Formula  Case  Method  Result
ordered In<sub>0.5</sub>Ga<sub>0.5</sub>As  As primary knock-on atom (PKA), CuAu-ordered zinc blende structure, bonded to 2 Ga and 2 In, 144-atom cell at 0 K, kicked along [1 -0.15 -0.7], 42° from pointing at a bonded neighbour, on a line that passes 1.1 Å from the As atom 4.2 Å ahead, one trajectory after a recoil of 15.7 eV  r2SCAN molecular dynamics  PKA displacement at t = 61.71 fs 2.97 Å; PKA displacement at t = 89.68 fs 3.59 Å; PKA displacement at t = 133.34 fs 4.20 Å; PKA displacement at t = 200.84 fs 4.72 Å; PKA displacement at t = 304.04 fs 5.10 Å; PKA displacement at t = 451.29 fs 4.97 Å
BN  recoiling B atom, hexagonal BN structure, bonded to 3 N, 192-atom cell at 0 K, at r2SCAN+rVV10's lattice, kicked about 3° off [11-20], 33° from pointing at a bonded neighbour, on a line that passes 0.1 Å from the B atom 2.5 Å ahead, one trajectory after a recoil of 81 eV  r2SCAN molecular dynamics  PKA displacement at t = 2.08 fs 0.76 Å; PKA displacement at t = 3.02 fs 1.06 Å; PKA displacement at t = 4.75 fs 1.58 Å; PKA displacement at t = 7.01 fs 2.11 Å; PKA displacement at t = 10.06 fs 2.22 Å; PKA displacement at t = 15.5 fs 2.03 Å
Si2N2O  recoiling N atom, sinoite structure, axes c < b < a, bonded to 3 Si, 200-atom cell at 0 K, kicked about 3° off [100], 59° from pointing at a bonded neighbour, on a line that passes 1.1 Å from the O atom 2.5 Å ahead, one trajectory after a recoil of 18.8 eV  r2SCAN molecular dynamics  PKA displacement at t = 26.95 fs 2.83 Å; PKA displacement at t = 38.87 fs 3.51 Å; PKA displacement at t = 59.47 fs 4.51 Å; PKA displacement at t = 89.31 fs 4.73 Å; PKA displacement at t = 131.42 fs 4.91 Å; PKA displacement at t = 194.57 fs 4.75 Å